* reaction of HF with WO₂(OH)–OWO₂OH (model compound for WO₃) that cleaves the W–O linkage in aqueous solution, pathway with the entering group first bound to the metal, at 1 M etchant with 3 more explicit waters: ωB97M-V/C-PCM//B3LYP-D4 (remark: this method missed its lab check; in ωB97M-V/SMD it lies below a neighboring minimum, so is no barrier from that side; includes the metal's uptake of water; the metal may hold too few waters; forms with a further bridge, which can be much lower, were left out) G(TS1) − G(separated reactants) for W–F formation at 25 °C -34.7 kJ/mol
* bare Si(100), with buckled dimers (p(2×2)), C atom (bonded to 3 H and Si; one of 3 alike) of intact adsorbed SiMe3F, coverage 0.85 per nm²: r2SCAN ΔSCF on r2SCAN+rVV10 geometries (remark: not checked against measurements; at best metastable, as a reacted form is lower) core-level C 1s binding-energy shift (relative to C bonded to 3 H and Si in gaseous SiMe3F) -0.21 eV, initial-state part of the C 1s shift (relative to C bonded to 3 H and Si in gaseous SiMe3F) 1.27 eV, final-state (screening) part of the C 1s shift (relative to C bonded to 3 H and Si in gaseous SiMe3F) -1.48 eV
* the aqueous cleavage of the Si-H bond of Si(GeH3)(OH)2-H (a cluster model of SiGe) by water, 3 further explicit waters, in pure water, associative path: PBE0-D3(BJ)/SMD//B3LYP-D4 (remark: this method missed its lab check; in ωB97M-V/SMD it lies below a neighboring minimum, so is no barrier from that side) G(TS1) − ΣG(isolated reactants) at 25 °C (Si–O bond formation and 2 H transfers) 76.3 kJ/mol
* gaseous AlMe2(NMe3), name: dimethyl(trimethylamine)aluminium: CCSD(T)//ωB97X-D3(BJ) (remark: not checked against measurements) vertical IE 5.64 eV, adiabatic ionization energy 4.68 eV, AEA 0.16 eV, VDE (anion) 0.74 eV
* carbon (Fd3̄m, no. 227), uniaxial strain ⊥ (110), zero transverse strain: r²SCAN interatomic distance for the most elongated C–C neighbor pair under 0% tensile strain 1.541 Å, interatomic distance for the most elongated C–C neighbor pair under 1.2% tensile strain 1.553 Å, interatomic distance for the most elongated C–C neighbor pair under 3% tensile strain 1.571 Å, interatomic distance for the most elongated C–C neighbor pair under 6% tensile strain 1.602 Å, interatomic distance for the most elongated C–C neighbor pair under 9% tensile strain 1.636 Å, interatomic distance for the most elongated C–C neighbor pair under 12% tensile strain 1.670 Å
* reaction in which peracetic acid oxidizes the Si–Ge bond of the SiGe model cluster Si(GeH₃)₃–GeH₃ in water, extra explicit H2O: 3, etchant: 1 mol/L, mechanism: one-step oxidation: LC-ωPBE-D3(BJ)/SMD//B3LYP-D4 (remark: this method missed its lab check; the change with temperature is unreliable; ωB97M-V's barriers for Ge and SiGe are far above those from measured etch rates) log10 of the reaction rate per bond in 1/s from the Eyring equation at 80 °C with 1 M etchant -11.2
* SiH₂Br₂(ads) → SiHBr₂(ads) + H(ads) on the Mo(111) surface: rev-vdW-DF2 (remark: it probably has a faster way to split; the saddle is mainly another motion than the bond's breaking; further bonds break past the saddle) transition-state Si–H bond length for the bond being broken 1.52 Å, rigid-slab imaginary frequency at the first-order saddle point, given as a positive number 125 cm-1, total net Bader charge of the adsorbed species in the TS geometry -0.17 e, zero-point energy correction to the forward activation energy -0.02 eV
* ZrCl₄ + Al(CH₃)₃ → Zr(CH₃)Cl₃ + Al(CH₃)₂Cl (gas-phase ligand exchange): PBE0-D3(BJ)//ωB97X-D3(BJ) (remark: not checked against measurements) molar reaction enthalpy ΔrH at T = 298 K 13.1 kJ/mol
* amorphous InZnO_x (In/Zn = 1/3), O atom (neighbours Zn at 1.95 Å (which has 5 O), Zn at 1.96 Å (4 O), Zn at 1.97 Å (5 O), Zn at 1.97 Å (4 O)), defect-free, melt-quenched sample 2, broadened by 1 eV, energy scale aligned to the experimental peak of ZnO: r2SCAN with a full core hole (remark: such values missed their lab check; a learned potential made the glass) oxygen K-edge XAS onset (0.25 Mb cross-section threshold) 532.26 eV, O K-edge XAS centroid (528–548 eV) 538.75 eV, energy position of peak 1 of 3 in the O K-edge X-ray absorption near-edge structure 534.8 eV, E_peak (O K-edge XAS, 2nd of 3 peaks) 537.3 eV, energy of the 3rd of 3 peaks in the O K-edge XAS spectrum 543.7 eV
* CH₃CN(ads) → CH₂CN(ads) + H(ads) on TiN(100) with mixed N/Ti termination: r2SCAN+rVV10//rev-vdW-DF2 (remark: not checked against measurements) reaction energy relative to isolated adsorbed species, without coadsorbate interactions -0.26 eV
* the gas-phase dissociative ionization e⁻ + Ti(NCO)(OMe)3 → Ti(NCO)(OMe)2⁺ + OCH3 + 2 e⁻: r2SCAN-D4//ωB97X-D3(BJ) (remark: not checked against measurements) thermochemical threshold Eth(0 K) 11.06 eV
* gas-phase dissociation Zr(SMe)4 → Zr(SMe)3 + SMe: PBE0-D3(BJ)//ωB97X-D3(BJ) (remark: not checked against measurements) BDE(0 K) 3.62 eV